First-principles data

non-crystalline HfO₂ with 6.7 surface OH groups per square nanometer, reaction CoCp2 → Co(C5H5)* + C5H5* (CoCp2 = bis(cyclopentadienyl)cobalt), 1.19 nm² cell
functional: HSE06-D3(BJ)//r²SCAN+rVV10
remark: not checked against measurements; a structure isn't fully relaxed; its electronic state is in doubt; one patch of a glass that a learned potential made
reaction energy from the separated reactants to the adsorbed products: -0.57 eV